1. diamond (C), substitutional O complexed with substitutional O, charge -1, spin 1/2, about Cs symmetry, nucleus: C with 4 C at 1.53 to 1.55 Å, 2.35 Å from the atom with the most spin: DD-PBE0 on HSE06 geometries carbon-13 contact hyperfine coupling 28.0 MHz, dipolar ¹³C hyperfine coupling constant T (A∥ = a_iso + 2T) 2.64 MHz, net unpaired spin inside the atomic Voronoi polyhedron 0.025 electrons
2. 4H-SiC, Ge-for-Si substitution complexed with a Be-for-Si substitution, 4H polytype, charge -1, spin 1/2, on the hexagonal site of Si and the hexagonal site of Si, about C1 symmetry, nucleus: C with 4 Si at 1.88 to 1.90 Å, 2.97 Å from the atom with the most spin, mean of 2 alike: HSE06 hybrid DFT carbon-13 contact hyperfine coupling 10.4 MHz, dipolar ¹³C hyperfine coupling constant T (A∥ = a_iso + 2T) 4.10 MHz, net unpaired spin inside the atomic Voronoi polyhedron 0.036 electrons, local s-channel spin population (PAW-sphere projection) 0.002 electrons, p-projected spin magnetization within the atom's PAW sphere 0.021 electrons